Calculated properties

| Crystal | Space group | Theory | Result |
|---|---|---|---|
| OsSb2O6 | C2/c | HSE06 | calculated direct band gap 1.88 eV |
| N2Se2SCl | Pbca | HSE06+D3 | calculated direct band gap 2.07 eV; crystal density 3.44 g/cc; signed distance to the hull of all other phases (positive above) 452 meV atom⁻¹ |